| Compound | Space group | Case | expt. | Method | Remark | Result |
|---|---|---|---|---|---|---|
| rhombohedral HgGa2Se2 (mercury gallium selenide) | R-3m | - | - | PBEsol | - | theoretical E_g^dir 1.002 eV |
| RbTlBa2Cl6 | R3 | - | - | r²SCAN | - | theoretical E_g^dir 5.084 eV |
| rhombohedral V4Mo intermetallic | R-3m | at 8 GPa | - | PBEsol | - | electronic density of states near the Fermi level (within about 0.2 eV) 1.292 states/eV per atom |
| Na | Im-3m | -0.75% biaxial strain in the (111) plane | - | MACE-MPA-0 (machine-learned potential) | - | ΔE vs. the undeformed cell 0.221 meV/atom; average in-plane stress (tensile positive) -0.129 GPa |
| orthorhombic Ca2TiO4 (calcium titanium oxide) | Pbam | - | - | SevenNet-0 (machine-learned potential) | - | volume per atom 12 Å³/atom |
| monoclinic Na2BiInSe4 (sodium bismuth indium selenide) | P2/m | - | - | MS1 | - | theoretical band gap 1.0 eV |
| MoWAu8 | Cmmm | - | - | PBEsol | - | volume per atom 17 Å³/atom |
| tetragonal GdSnS (gadolinium tin sulfide) | P4/nmm | - | - | PBEsol+SOC | - | electronic density of states near the Fermi level (within about 0.2 eV) 0.447 states/eV per atom; largest on-site spin moment 6.732 Bohr magnetons; max. abs. orbital moment on a single atom 0.049 Bohr magnetons |
| In2Ga3As5 | I-4m2 | - | Ga0.6In0.4As (alloy, F-43m): band gap = 0.9 eV (polycrystal, direct, n-type, extrapolated to 0 K, optical absorption) | HISS+SOC | - | theoretical E_g^dir 0.964 eV |
| orthorhombic CdAg2SiS2Se2 | Fmm2 | - | - | HLE17 | doubtful | m_h* (harmonic average over directions) 0.885 m0 |
| tetragonal TiHf2Ga intermetallic | P4/mmm | - | - | PBEsol | without LO-TO splitting | top zone-centre optical mode 216 cm-1 |
| orthorhombic Sr3In2SnGe (strontium indium tin germanide) | Imm2 | - | - | r²SCAN | - | electronic density of states near the Fermi level (within about 0.2 eV) 0.276 states/eV per atom |
| orthorhombic Y2Ir2Zn intermetallic | Immm | - | - | HSE06 | - | theoretical band gap 0.0 eV |
| CuC2N3 | Cmcm | +1% biaxial strain in the (001) plane | - | rVV10 | - | ΔE vs. the undeformed cell 0.239 meV/atom; average in-plane stress (tensile positive) 0.278 GPa |
| orthorhombic TiMo intermetallic | Cmmm | - | - | LAK | - | volume per atom 17 Å³/atom |
| B1 zinc monoxide | - | uniaxially strained by +1.5% along [001] | unstrained ZnO (rock salt, Fm-3m): density = 6.91 g/cm³ | r²SCAN | - | ρ_calc 6.874 g/cm³; avg. NN distance r_NN 2.128 Å; minimum first-shell distance around O 2.128 Å; maximum first-shell bond length around oxygen 2.171 Å; mean transverse strain ε_trans -0.540 % |
| BaO | F-43m | - | BaO (Fm-3m): shear modulus = 36.7 GPa; BaO (rock salt, Fm-3m): Poisson's ratio = 0.256 (single crystal, 298 K, Hill average from single-crystal constants, ultrasonic pulse) | PBEsol | - | Voigt–Reuss–Hill shear modulus 9.78 GPa; isotropic Young's modulus in the Voigt–Reuss–Hill (VRH) scheme 27.67 GPa; energy difference ΔE with respect to the P63/mmc phase 63.32 meV/atom; Poisson's ratio (Voigt–Reuss–Hill average) 0.415 |
| tetragonal Hf2GaAs3 (hafnium gallium arsenide) | P-4m2 | - | - | r²SCAN | - | theoretical band gap 0.0 eV |
| MgAs2O6 | P-31m | - | - | PBEsol | - | frequency of the lowest Γ-point optical mode (negative values denote imaginary frequencies) 189.2 cm-1 |
| rhombohedral Zn3Be2S2Se3 | R3m | - | - | PET-OMAD-S (machine-learned potential) | - | volume per atom 19 Å³/atom |
| tetragonal CaPt2GaSi (calcium platinum gallium silicide) | I4mm | - | - | HSE06 | - | electronic density of states near the Fermi level (within about 0.2 eV) 0.383 states/eV per atom |
| tetragonal Ti2WRh intermetallic | P4/mmm | - | - | BLYP | - | volume per atom 16 Å³/atom |
| rhombohedral Cd3ZnSTe3 | R3m | - | - | PET-OMat-S (machine-learned potential) | - | frequency of the lowest Γ-point optical mode (negative values denote imaginary frequencies) 24.60 cm-1 |
| tetragonal Ti2Au intermetallic | I4/mmm | - | - | PBEsol | - | θ_D from elastic constants 309.4 K |